Computed values

We ran HSE06-D3(BJ)//r²SCAN+rVV10 with a ωB97M-V cluster correction on the etch step (*O)3ZrF + HF(g) + H2O(g) → (*O)2ZrF2···*OH + H2O(g) (HF adding across the Zr-O back bond, with H2O as the proton's relay; Zr in place of the reacting Si atom) on SiO<sub>2</sub>(101) surface in the α-cristobalite phase with a silanol number of 4.9 OH/nm² (single silanols) (1.63 nm² slab model) (remark: not checked against measurements) and found that its overall reaction energy (isolated reactants to isolated products) is -0.98 eV and its reaction energy from separated reactants to adsorbed products is -1.77 eV.

We ran harmonic transition-state theory on RPBE//rev-vdW-DF2 on SiF<sub>2</sub>I<sub>2</sub>* dissociation to SiF<sub>2</sub>I* + I* on Si-terminated PtSi(011) (cell axes ordered b < a < c) (remark: the barrier may be too low, as DFT didn't follow the whole path; the reactant is unbound in this method, so this means little) and found that its decadic logarithm of the forward rate coefficient in s⁻¹ at 200 °C is 10.4, its decadic logarithm of the forward rate coefficient in s⁻¹ at 300 °C is 10.9 and its decadic logarithm of the forward rate coefficient in s⁻¹ at 400 °C is 11.3.

When the pre-reaction complex of the gas-phase reaction Al(CH<sub>3</sub>)<sub>3</sub> + SiH<sub>3</sub>OSiOSiH<sub>3</sub> → Al(Si(CH<sub>3</sub>)(OSiH<sub>3</sub>)<sub>2</sub>)(CH<sub>3</sub>)<sub>2</sub> (singlet; second reactant: a molecular model of a twofold Si, which is a silylene; surface modeled: silica) is calculated with PBE0-D3(BJ)//ωB97X-D3(BJ) (remark: not checked against measurements), the enthalpy relative to the separated reactants at 298 K is -68.7 kJ mol⁻¹.

When an O atom (bonded to 2 In and 2 Zn at 1.96 to 2.51 Å) in amorphous oxide with a metal composition of In:Ga:Zn = 2:1:3 (pristine, quenched model 2) is calculated with r2SCAN meta-GGA (remark: such values missed their lab check; a learned potential made the glass; the sign means little, as η is near 1), the ¹⁷O quadrupolar coupling constant C_Q is 3.10 MHz and the EFG tensor asymmetry is 0.99.

When an O atom (bonded to 2 Ga and 1 Zn; 3.51 Å from the defect) at an O vacancy (charge 0; the missing O was bonded to 2 In, 1 Ga and 1 Zn; nearest metals Ga at 1.4 Å, In at 2.0 Å, Zn at 2.5 Å, In at 2.7 Å and Zn at 3.2 Å) in amorphous-phase InGaZnO<sub>4</sub> is calculated with HSE06 on r²SCAN geometries (remark: such values missed their lab check; a learned potential made the glass), the ¹⁷O quadrupolar coupling constant C_Q is 5.22 MHz.

When YIr2Si2 (P4/nmm) (r2SCAN structure) is calculated with PBEsol + Boltzmann transport with a constant relaxation time (remark: the same calculation in r2SCAN missed its lab check on Hall coefficients for a constant mean free path; so anisotropic that a polycrystal's value can lie far from the mean), the low-field Hall coefficient R<sub>0</sub> for H ∥ a at T = 295 K is 4.72 ×10⁻¹⁰ m³/C, the normal Hall coefficient at 295 K in a weak magnetic field parallel to c (negative for n-type conduction) is -1.06 ×10⁻¹⁰ m³/C and the ordinary Hall effect (OHE) coefficient averaged over orientations at 295 K (weak field, negative for electrons) is 2.80 ×10⁻¹⁰ m³/C.

When N on O's site in amorphous In-Ga-Zn oxide (In:Ga:Zn = 5:1:3) (at an O site originally bonded to Ga at 1.88 Å, In at 2.16 Å, In at 2.18 Å, In at 2.23 Å) is calculated with r2SCAN meta-GGA (remark: a learned potential made the glass; not checked against measurements, and a related check on crystals missed; one site in one model), the ΔE<sub>rxn</sub> of O vacancy filling (½N<sub>2</sub> reference, charge 0 → -1, E<sub>F</sub> = E<sub>C</sub>, negative when favored) is 1.26 eV and the ΔE<sub>rxn</sub> of O vacancy filling (½N<sub>2</sub> reference, charge +2 → -1, E<sub>F</sub> = E<sub>C</sub>, negative when favored) is 2.46 eV.

We ran LAK on r²SCAN geometries on an In atom (bonded to 5 O at 2.02 to 2.23 Å) in amorphous oxide with a metal composition of In:Ga:Zn = 10:1:1 (pristine, quenched model 1) (remark: such values missed their lab check, which had only other elements; a learned potential made the glass) and found that its quadrupole coupling constant C_Q of ¹¹⁵In is 187 MHz.

When a Ga atom (bonded to 4 O at 1.82 to 1.86 Å) (the higher in coupling of 2 such) in amorphous oxide with a metal composition of In:Ga:Zn = 1:3:2 (pristine, quenched model 2) is calculated with LAK on r²SCAN geometries (remark: such values missed their lab check; a learned potential made the glass; the sign means little, as η is near 1), the ⁷¹Ga quadrupole coupling C_Q (eQV_zz/h) is 13.2 MHz.

When an O atom (in C3H9AlNO; bonded to C and Al; accepting 2 H bonds from N) of the adsorbed product of the step N-AlMe(OiPr)* + NH3 → N-Al(NH2)(OiPr)* + CH4 (earlier: AlMe2(OiPr) monomer binds at N-H and loses Me as CH4) on (10-10) surface of AlN with one NH<sub>2</sub> group bound to each outermost aluminum atom and one hydrogen atom to each outermost nitrogen atom (adsorbate coverage of 1.08 per nm²) is calculated with r²SCAN+rVV10 (remark: the product may have lower forms), the oxygen–carbon bond length is 1.41 Å, the oxygen–aluminum bond length is 1.76 Å, the min. accepted H-bond length (H···A, donor N) is 2.11 Å and the z coordinate relative to the highest non-hydrogen atom of the slab without adsorbate is 0.8 Å.

We ran RPBE on a single Mo atom adsorbed on the Co(0001) surface at 1/4 ML C coverage (remark: the adatom is metastable, as it's lower once it enters or rearranges the surface; the added element's arrangement is assumed) and found that its closest C separation at the energetically most favourable adsorption site is 1.95 Å, its elevation above the unadsorbed surface's outermost atom at the energetically lowest site is 1.38 Å, its Bader charge in the ground-state adsorption site is 1.18 e and its magnitude of the adatom's Hirshfeld magnetic moment (spin only) at the lowest-energy site is 0.51 μB.

When a free-standing ZrO<sub>2</sub> slab (parent phase: monoclinic P21/c, orientation: (011), cation layers: 8) (1 O replaced by 2 Cl apiece on each surface per 38 Å² cell) is calculated with r²SCAN+rVV10 (remark: not checked against measurements; the k-mesh can miss a band edge), the depth of the bulk conduction band minimum below the mean vacuum level of the two faces is 4.60 eV.

We ran r2SCAN meta-GGA on wurtzite AlN alloyed with Ca and Si at 16.7% and 16.7% of the cation sites, respectively (0 GPa, Al<sub>32</sub>Ca<sub>8</sub>Si<sub>8</sub>N<sub>48</sub> quasirandom supercell, single configuration) and found that its clamped static relative permittivity perpendicular to the c axis is 9.14 and its clamped static relative permittivity along the c axis is 11.27.

We ran LAK on r²SCAN geometries on an O atom (bonded to 2 In and 1 Ga; 3.16 Å from the defect) at interstitial H (charge -1; as H on metal; nearest metals In at 1.8 Å, Ga at 2.7 Å, In at 2.8 Å, Ga at 2.9 Å and Ga at 3.1 Å) in In-Ga-O in the amorphous phase (In:Ga at. ratio 1:1) (remark: such values missed their lab check; a learned potential made the glass; usually not the lowest form at this charge) and found that its ¹⁷O quadrupolar coupling constant C_Q is 4.81 MHz.

When the gas-phase reaction Si2Cl6 + HF → Si(SiCl3)FCl2 + HCl is calculated with ωB97M(2)//PBE0-D3(BJ) (remark: not checked against measurements; the barrier from the reactants' complex may be much higher), the ΔH‡ (298 K), one step, relative to separated reactants is 107.1 kJ mol⁻¹.

We ran HSE06 on r²SCAN+rVV10 geometries on a free-standing (110) film of 6 cation layers cut from tetragonal (P42/nmc) HfO2 (indexed on a 3.6 × 3.6 × 5.2 Å cell, with 2 NH3 taken up on each face per 26 Å² cell) (remark: not checked against measurements) and found that its parent-crystal ΔE vs. bulk monoclinic (P21/c) is 154.7 meV per cation.

We ran transition-state theory on optB88-vdW//r²SCAN+rVV10 on the reaction Hf(MeCp)2Me(OMe) → C14H19HfO* + H* (by C-H scission; Hf(MeCp)2Me(OMe) = methoxo(methyl)bis(methylcyclopentadienyl)hafnium) at a full inhibitor layer of butanethiol (bound by BuSH → C4H9S* + ½ H2; 5.7 per nm²) on clean Ru(0001) surface (1.57 nm² supercell, gas pressure 10 Pa) (remark: not checked against measurements; a surface atom is drawn up, over an unknown barrier; from a constrained structure, not a true saddle; the final products' energy is unknown; the inhibitors move aside, over an unknown barrier; with estimated vibrations) and found that its log10 of the net rate per site in s⁻¹ at 150 °C, ignoring competing reactions is -72.5, its log10 of the net rate per site in s⁻¹ at 250 °C, ignoring competing reactions is -59.5 and its log10 of the net rate per site in s⁻¹ at 350 °C, ignoring competing reactions is -50.6.

When CH<sub>3</sub>N(C)CH<sub>2</sub>CH<sub>2</sub>N(C)CH<sub>2</sub>* on Al/Co-terminated CoAl(110) is calculated with RPBE//rev-vdW-DF2 (remark: the same calculation in rev-vdW-DF2 missed its lab check), the formation energy referenced to gas-phase CH<sub>4</sub>, NH<sub>3</sub> and H<sub>2</sub> is 8.89 eV.

When a Zn atom (bonded to 4 O at 1.93 to 2.11 Å) in amorphous oxide with a metal composition of In:Ga:Zn = 2:2:1 (pristine, quenched model 6) is calculated with LAK on r²SCAN geometries (remark: such values missed their lab check; a learned potential made the glass), the ⁶⁷Zn quadrupole coupling constant (C_Q) is 25.7 MHz.

When the gas-phase reaction GeCl3(dmp) → GeCl3 + dmp (dmp: 3-dimethylaminopropyl) is calculated with PBE0-D3(BJ) (remark: not checked against measurements), the bond dissociation energy at 298 K (as an enthalpy) is 319.3 kJ mol⁻¹ and the ΔS<sub>rxn</sub> at 298 K and 1 bar is 216 J/(mol K).

When dissociative electron capture by gaseous SbFBr<sub>2</sub> to give SbBr<sub>2</sub>⁻ and atomic fluorine is calculated with B2GP-PLYP-D3(BJ)//ωB97X-D3(BJ) (remark: not checked against measurements; a ground state's spin is unsure), the thermochemical threshold E<sub>th</sub>(0 K) is 2.54 eV.

We ran r²SCAN+rVV10 on 4H hexagonal NaTaO3 (stress-free) (remark: not checked against measurements; the 4H hexagonal cell's phonons weren't tested) and found that its relative energy (perovskite = 0) is 740.1 meV per formula unit.

We ran ωB97X-D3(BJ) on the activated complex in the gas-phase addition reaction between MoO<sub>2</sub>Cl<sub>2</sub> and HI that gives MoO(OH)Cl<sub>2</sub>I (singlet reaction channel) and found that its bond-breaking H···I distance is 1.91 Å, its Mayer bond order for the H-I bond being cleaved is 0.49, its forming Mo–I bond length is 3.15 Å, its Mayer bond order of the developing molybdenum–iodine bond is 0.52, its forming H–O bond length is 1.20 Å and its Mayer bond order of the developing hydrogen–oxygen bond is 0.44.

When the reaction Rh(acac)(CO)2* → Rh(CH3C(O)CC(CH3)O)(CO)2* + H* on Al/Rh-terminated RhAl(110) (acac: acetylacetonate) is calculated with rev-vdW-DF2 (remark: this method missed its lab check; further bonds break past the saddle), the forward barrier E<sub>a</sub>,fwd, referenced to the adsorbed reactant is 0.33 eV and the apparent activation barrier, referenced to the gas-phase reactant is -2.44 eV.

When surface decomposition of CH<sub>3</sub>CH<sub>2</sub>CH<sub>2</sub>CH<sub>2</sub>* to CH<sub>3</sub>CH<sub>2</sub>CH<sub>2</sub>CH* + H* on the Al termination of RuAl(100) is calculated with RPBE//rev-vdW-DF2, the forward barrier E<sub>a</sub>,fwd, referenced to the adsorbed reactant is 1.95 eV.

We ran ωB97M-V/SMD//B3LYP-D4 on the aqueous cleavage of the Si-N bond of Si(NH2)2F-NHSiH3 (a cluster model of silicon nitride) by H3PO4 (3 further explicit waters, etchant at 1 mol/L, associative path) (remark: this method missed its lab check) and found that its free energy of adduct intermediate IM3 with respect to the isolated reactants at 25 °C is -52.1 kJ mol⁻¹, its G<sub>rel</sub> of the 4th TS (3 hydrogen transfers, 25 °C, zero at separated reactants) is -45.1 kJ mol⁻¹, its G<sub>rel</sub> of the 4th intermediate (adduct, 25 °C, separated reactants as reference) is -92.8 kJ mol⁻¹, its free energy of TS5 (Si-N bond breaking) at 25 °C with respect to the separated reactants is -66.0 kJ mol⁻¹ and its product-complex free energy at 25 °C, referenced to the free reactants is -88.7 kJ mol⁻¹.

We ran r²SCAN ΔSCF on r²SCAN+rVV10 geometries on a surface N atom (bonded to H and Si, and to Si of the adsorbate; donating an H bond to N; level with the adsorbate-free surface's top heavy atom) beside the adsorbed product of the step N-H* + Si(nPr)Cl3 → N-Si(nPr)Cl2* + HCl on β-Si3N4(0001) with 6.0 NH2 and 6.0 NH per nm² (coverage 0.67 per nm²) (remark: its lab check passed, but had no case like this; the product may have lower forms) and found that its N 1s core-electron binding energy (CEBE) from the adsorbate-free substrate's vacuum level on a scale anchored to one measured line is 401.53 eV, its N 1s BE shift from the substrate signal is 1.11 eV, its initial-state term of ΔE<sub>B</sub>(N 1s) relative to the substrate line is 0.76 eV and its final-state component of the N 1s CLS (referenced to the substrate line) is 0.35 eV.

When a substitutional fluorine atom (F<sub>C</sub>) in diamond (carbon) (electrically neutral, paramagnetic with 1 unpaired e⁻) is calculated with DFT (PBEsol) (remark: its small supercell probably lowers the symmetry; from a small supercell, whose images affect the defect strongly), the distance between F and its nearest C neighbour is 1.39 Å, the radial force constant of the shortest F–C pair is 12.3 eV/Å², the d(F–C) for the 2nd closest C atom is 1.93 Å, the F–C stretching force constant for the 2nd nearest C atom is 3.8 eV/Å², the 3rd shortest F–C interatomic distance is 1.97 Å and the F–C stretching force constant for the 3rd nearest C atom is 4.2 eV/Å².

We ran r²SCAN+rVV10 on the reaction Al-O + HF → Al-F + H-O of one molecule with one Al-O bond in amorphous Al2SiO5 (mean over 2 typical bonds) (remark: barely checked against measurements; a learned potential made the glass; probably about 0.2 eV too low, to judge by coupled cluster on molecules; the search is unsure in glasses with a metal; many such bonds gave no path; the molecule may have easier ways to react; a higher saddle may lie on the way; at some sites a higher saddle may lie on the way) and found that its transition-state energy relative to the gas-phase molecule and pristine glass is 0.90 eV.

We ran r2SCAN meta-GGA on a Si dangling bond (backed by three Si, a centre of the Pb family) near the interface of Si(110)/SiO<sub>2</sub> interface (0.7 Å into the Si from interface 2, total charge 0, reaction: Si• + HF → Si-F + H) (remark: one path at one site in one model; the released atom ends up bonded, not free; an end point may not be fully relaxed; more than one step, with one saddle converged; not checked against measurements) and found that its reverse barrier is 1.04 eV.

When an O atom (bonded to 1 In and 2 Zn; 3.69 Å from the defect) at an O vacancy holding one H (charge -1; as H on metal; the missing O was bonded to 3 In; nearest metals In at 1.7 Å, In at 2.1 Å, In at 2.3 Å, Ga at 3.0 Å and Zn at 3.1 Å) in amorphous In-Ga-Zn oxide (In:Ga:Zn = 4:2:3) is calculated with r2SCAN meta-GGA (remark: not checked against measurements; a learned potential made the glass; it may ionize in a larger cell; metals trap two of the electrons, and in HSE06 such forms are almost never as stable as charge +1; without the cell's charged background, about 0.2 eV higher per unit of positive charge; with the core hole its sign may differ), the initial-state ΔBE(O 1s) vs. the O mean in the defect-free film is -0.62 eV and the initial-state O 1s core-level binding energy shift relative to the same atom in the defect-free structure is -0.43 eV.

When an In atom (bonded to 5 O; to 6 O without the defect; 2.58 Å from the defect) at an O vacancy (charge +2; the missing O was bonded to 1 In and 2 Zn; nearest metals Zn at 2.2 Å, In at 2.6 Å, Zn at 2.9 Å, Zn at 3.2 Å and In at 3.2 Å) in amorphous oxide with a metal composition of In:Ga:Zn = 3:1:2 is calculated with r2SCAN meta-GGA (remark: not checked against measurements; a learned potential made the glass; without the cell's charged background, about 0.2 eV higher per unit of positive charge; with the core hole its sign may differ), the initial-state ΔBE(In 1s) vs. the In mean in the defect-free film is 0.35 eV and the initial-state In 1s core-level binding energy shift relative to the same atom in the defect-free structure is 0.56 eV.